Simulation summary

| Formula | Space group | Theory | Volume [Å³/atom] |
|---|---|---|---|
| silver indium tin antimonide Ag2In2SnSb | P-4m2 | MACE-MPA-0 (machine-learned potential) | 26.2 |
| ordered BeSnP1.5As0.5 | C2 | DFT (r2SCAN) | 20.4 |